DFT results

Formula; Symmetry; Method; Result
AuZnGa₄; P222, orthorhombic; r²SCAN; "average partial charge on gold by Bader partitioning -0.92 e; average partial charge on zinc by Bader partitioning 0.14 e; average partial charge on gallium by Bader partitioning 0.19 e"
Sr₂SeS; P4/nmm, tetragonal; r2SCAN+rVV10; "average partial charge on strontium by Bader partitioning 1.51 e; average partial charge on selenium by Bader partitioning -1.49 e; average partial charge on sulfur by Bader partitioning -1.53 e"